We ran PBE on CuPt-ordered InGaP2 (space group R3m) (+2% biaxial strain in the (0001) plane, other dimensions held) and found that its mean nearest-neighbour (NN) spacing is 2.461 Å, its smallest first-neighbour distance of gallium is 2.393 Å and its maximum first-shell Ga–neighbour separation r_max is 2.497 Å.
When GeCS4 (space group I-4) (on the lattice of GeSiS4) is calculated with PBEsol, the mean nearest-neighbour (NN) spacing is 1.925 Å and the average distance from the C site to its 4 nearest neighbors is 1.846 Å.
We ran PBE on a two-dimensional structure of ZrSSe (same cell size and shape as MoSSe) and found that its mean nearest-neighbour (NN) spacing is 2.555 Å, its thickness between the outermost atoms is 3.563 Å and its average distance from the Zr site to its 6 nearest neighbors is 2.590 Å.
We ran r2SCAN on W2Ti2C3Si (space group P-3m1) (+1.2% shear strain between [11-20] and [1-100]) and found that its mean nearest-neighbour (NN) spacing is 2.189 Å, its smallest first-neighbour distance of silicon is 2.574 Å and its maximum first-shell Si–neighbour separation r_max is 2.668 Å.
When RuIr₃O₈ (space group C2/m, no. 12) ([001], [100] shear strain component = +3%) is calculated with r2SCAN, the mean nearest-neighbour (NN) spacing is 1.961 Å, the smallest first-neighbour distance of iridium is 1.942 Å and the maximum first-shell Ir–neighbour separation r_max is 2.018 Å.
We ran LDA on Al2PAs (space group P-4m2) (on the lattice of Ga2PAs) and found that its mean nearest-neighbour (NN) spacing is 2.370 Å and its average distance from the Al site to its 4 nearest neighbors is 2.383 Å.
We ran PBE on MnCoB₈ (space group P2/m, no. 10) ((001) in-plane biaxial strain of +3%, no out-of-plane cell relaxation) and found that its mean nearest-neighbour (NN) spacing is 1.791 Å, its smallest first-neighbour distance of manganese is 2.038 Å and its maximum first-shell Mn–neighbour separation r_max is 2.330 Å.
We ran PBEsol on CoNi₃ (space group Cmmm, no. 65) ((001) in-plane biaxial strain of +2%, no out-of-plane cell relaxation) and found that its mean nearest-neighbour (NN) spacing is 2.439 Å, its smallest first-neighbour distance of cobalt is 2.439 Å and its maximum first-shell Co–neighbour separation r_max is 2.496 Å.
We ran r2SCAN on SrPbTi₂O₆ (space group P4/mmm, no. 123) ((001) in-plane biaxial strain of +2%, no out-of-plane cell relaxation) and found that its mean nearest-neighbour (NN) spacing is 2.142 Å, its smallest first-neighbour distance of strontium is 2.776 Å and its maximum first-shell Sr–neighbour separation r_max is 2.827 Å.
When Ti₃Nb₂N₅ (space group R3̄m, no. 166) (same cell size and shape as Hf₃Nb₂N₅) is calculated with r2SCAN, the mean nearest-neighbour (NN) spacing is 2.224 Å and the average distance from the Ti site to its 6 nearest neighbors is 2.212 Å.
We ran PBEsol on Hf₃Mo₂CrN₆ (space group P3m1, no. 156) (uniaxial [112̄0] strain of +2%, laterally clamped) (remark: not the ground state) and found that its mean nearest-neighbour (NN) spacing is 2.188 Å, its smallest first-neighbour distance of hafnium is 2.213 Å and its maximum first-shell Hf–neighbour separation r_max is 2.284 Å.
We ran PBEsol on FePtCo₆ (space group P4/mmm, no. 123) ([001], [100] shear strain component = +1.8%) and found that its mean nearest-neighbour (NN) spacing is 2.458 Å, its smallest first-neighbour distance of cobalt is 2.438 Å and its maximum first-shell Co–neighbour separation r_max is 2.574 Å.